DFT results

optB88-vdW run on Rh2Si [#62] finished: net spin moment = 0.00 Bohr magnetons per atom
PBE0 run on K3Cr2P3S12 [#14] (remark: it relaxed far from the starting structure; in its own antiferromagnetic order) finished: net spin moment = 0.00 Bohr magnetons per atom
MS2 run on LaTi2Al20 [#227] finished: net spin moment = 0.00 Bohr magnetons per atom
vdW-DF3-opt2 run on L12 ScPt3 [#221] finished: net spin moment = 0.00 Bohr magnetons per atom